CuGa3P2Se2 (P-4m2) by SG4 -> bulk modulus K 78 GPa
TiAg2 (P4/nmm) by r2SCAN meta-GGA -> bulk modulus K 109 GPa
Mg3Pd6AgAu2 (C2/m) by GGA-PBEsol -> bulk modulus K 143 GPa
PbMg3SSe3 (Pmm2) by PET-OMat-S (machine-learned potential) -> bulk modulus K 40 GPa